Simulation summary

CrCo2Ir (Cmcm); r2SCAN meta-GGA; average QTAIM atomic volume of Cr 9.5 Å^3; average QTAIM atomic volume of Co 10.8 Å^3; average QTAIM atomic volume of Ir 17.6 Å^3
CdBeTe$_2$ (Pmc2$_1$); r²SCAN+rVV10; average QTAIM atomic volume of Cd 23.5 Å^3; average QTAIM atomic volume of Be 3.2 Å^3; average QTAIM atomic volume of Te 42.6 Å^3
Nb$_7$Ni$_6$ (R-3m); r2SCAN meta-GGA; average QTAIM atomic volume of Nb 15.2 Å^3; average QTAIM atomic volume of Ni 13.2 Å^3
La$_2$IrZn$_3$Ge$_4$ (P-4m2); r2SCAN meta-GGA; average QTAIM atomic volume of La 22.2 Å^3; average QTAIM atomic volume of Ir 23.3 Å^3; average QTAIM atomic volume of Zn 15.1 Å^3; average QTAIM atomic volume of Ge 20.2 Å^3
Nb$_2$(PO$_4$)$_3$ (Pbcn); r2SCAN meta-GGA; average QTAIM atomic volume of Nb 9.5 Å^3; average QTAIM atomic volume of P 2.8 Å^3; average QTAIM atomic volume of O 16.6 Å^3
ScRu$_5$Al$_4$ (P4/mmm); r2SCAN meta-GGA; average QTAIM atomic volume of Sc 9.5 Å^3; average QTAIM atomic volume of Ru 21.6 Å^3; average QTAIM atomic volume of Al 5.3 Å^3
CaPdBi$_2$ (P4/nmm); r²SCAN+rVV10; average QTAIM atomic volume of Ca 14.4 Å^3; average QTAIM atomic volume of Pd 21.9 Å^3; average QTAIM atomic volume of Bi 33.3 Å^3
BaPd$_6$Si$_4$ (P-6m2); r2SCAN meta-GGA; average QTAIM atomic volume of Ba 21.9 Å^3; average QTAIM atomic volume of Pd 17.2 Å^3; average QTAIM atomic volume of Si 13.3 Å^3
Y$_2$ScInS$_6$ (R3); r2SCAN meta-GGA; average QTAIM atomic volume of Y 14.8 Å^3; average QTAIM atomic volume of Sc 10.3 Å^3; average QTAIM atomic volume of In 15.6 Å^3; average QTAIM atomic volume of S 29.9 Å^3
K$_4$Al$_3$Si$_3$O$_{12}$Cl (P-43n); r2SCAN meta-GGA; average QTAIM atomic volume of K 20.3 Å^3; average QTAIM atomic volume of Al 3.5 Å^3; average QTAIM atomic volume of Si 2.8 Å^3; average QTAIM atomic volume of O 18.9 Å^3; average QTAIM atomic volume of Cl 41.8 Å^3
Pd$_3$Te$_4$ (C2/m); r2SCAN meta-GGA; average QTAIM atomic volume of Pd 18.0 Å^3; average QTAIM atomic volume of Te 27.8 Å^3
LaAgSi (P63/mmc); r2SCAN meta-GGA; average QTAIM atomic volume of La 22.7 Å^3; average QTAIM atomic volume of Ag 22.9 Å^3; average QTAIM atomic volume of Si 25.4 Å^3
Y$_2$Al$_3$ (Immm); r2SCAN meta-GGA; average QTAIM atomic volume of Y 18.3 Å^3; average QTAIM atomic volume of Al 25.8 Å^3
Sc5HfRh4 (P4/mmm); r2SCAN meta-GGA; average QTAIM atomic volume of Sc 10.8 Å^3; average QTAIM atomic volume of Hf 29.7 Å^3; average QTAIM atomic volume of Rh 23.8 Å^3
KCo(HCO$_2$)$_3$ (P6$_3$22); r²SCAN+U; average QTAIM atomic volume of K 22.4 Å^3; average QTAIM atomic volume of Co 9.5 Å^3; average QTAIM atomic volume of H 5.9 Å^3; average QTAIM atomic volume of C 6.3 Å^3; average QTAIM atomic volume of O 16.5 Å^3
TaNb$_2$V (P4/mmm); r2SCAN meta-GGA; average QTAIM atomic volume of Ta 18.8 Å^3; average QTAIM atomic volume of Nb 18.0 Å^3; average QTAIM atomic volume of V 14.1 Å^3
La$_4$CNCl$_2$ (P2/m); r2SCAN meta-GGA; average QTAIM atomic volume of La 23.2 Å^3; average QTAIM atomic volume of C 18.9 Å^3; average QTAIM atomic volume of N 15.9 Å^3; average QTAIM atomic volume of Cl 27.4 Å^3
AgMgIn$_4$Se$_8$ (R3m); r²SCAN+rVV10; average QTAIM atomic volume of Ag 23.2 Å^3; average QTAIM atomic volume of Mg 6.0 Å^3; average QTAIM atomic volume of In 18.0 Å^3; average QTAIM atomic volume of Se 32.1 Å^3
CaAl$_2$Si$_2$O$_8$ (P-1); r2SCAN meta-GGA; average QTAIM atomic volume of Ca 13.1 Å^3; average QTAIM atomic volume of Al 3.5 Å^3; average QTAIM atomic volume of Si 2.7 Å^3; average QTAIM atomic volume of O 18.1 Å^3
Mg3Ag4In2 (P-3m1); r2SCAN meta-GGA; average QTAIM atomic volume of Mg 6.6 Å^3; average QTAIM atomic volume of Ag 25.3 Å^3; average QTAIM atomic volume of In 24.6 Å^3
VW$_4$Ir$_5$ (P4/mmm); r2SCAN meta-GGA; average QTAIM atomic volume of V 9.2 Å^3; average QTAIM atomic volume of W 13.1 Å^3; average QTAIM atomic volume of Ir 17.0 Å^3
Ta$_6$C$_5$ (P3$_1$12); r2SCAN meta-GGA; average QTAIM atomic volume of Ta 12.5 Å^3; average QTAIM atomic volume of C 11.4 Å^3
Cu$_3$CoO$_6$ (Cmmm); r²SCAN+U; average QTAIM atomic volume of Cu 8.3 Å^3; average QTAIM atomic volume of Co 8.5 Å^3; average QTAIM atomic volume of O 10.7 Å^3
CuTaNbTe$_4$ (Pm); r2SCAN meta-GGA; average QTAIM atomic volume of Cu 16.5 Å^3; average QTAIM atomic volume of Ta 16.1 Å^3; average QTAIM atomic volume of Nb 15.9 Å^3; average QTAIM atomic volume of Te 31.3 Å^3
Ti$_3$SnO (Pm-3m); r2SCAN meta-GGA; average QTAIM atomic volume of Ti 11.8 Å^3; average QTAIM atomic volume of Sn 28.9 Å^3; average QTAIM atomic volume of O 10.1 Å^3
ErW(CN)$_8$·4H$_2$O (P4/nmm); r²SCAN+rVV10; average QTAIM atomic volume of Er 12.5 Å^3; average QTAIM atomic volume of W 10.2 Å^3; average QTAIM atomic volume of C 10.2 Å^3; average QTAIM atomic volume of O 18.1 Å^3; average QTAIM atomic volume of N 21.1 Å^3; average QTAIM atomic volume of H 1.9 Å^3
LaAuOSe (Cmme); r2SCAN meta-GGA; average QTAIM atomic volume of La 19.8 Å^3; average QTAIM atomic volume of Au 22.6 Å^3; average QTAIM atomic volume of O 13.4 Å^3; average QTAIM atomic volume of Se 27.4 Å^3
ZnInGaS$_4$ (I-4); r2SCAN meta-GGA; average QTAIM atomic volume of Zn 13.4 Å^3; average QTAIM atomic volume of In 18.6 Å^3; average QTAIM atomic volume of Ga 12.4 Å^3; average QTAIM atomic volume of S 28.8 Å^3
C$_{19}$H$_{16}$O$_3$ (P-1); r²SCAN+rVV10; average QTAIM atomic volume of C 9.8 Å^3; average QTAIM atomic volume of H 6.3 Å^3; average QTAIM atomic volume of O 16.3 Å^3
ZrFeSi (P4/nmm); r2SCAN meta-GGA; average QTAIM atomic volume of Zr 14.9 Å^3; average QTAIM atomic volume of Fe 12.5 Å^3; average QTAIM atomic volume of Si 19.5 Å^3
La$_2$MnPd$_9$ (P4/mmm); r2SCAN meta-GGA; average QTAIM atomic volume of La 17.9 Å^3; average QTAIM atomic volume of Mn 11.4 Å^3; average QTAIM atomic volume of Pd 17.9 Å^3
CaAgAl (P-62m); r2SCAN meta-GGA; average QTAIM atomic volume of Ca 14.5 Å^3; average QTAIM atomic volume of Ag 31.4 Å^3; average QTAIM atomic volume of Al 20.6 Å^3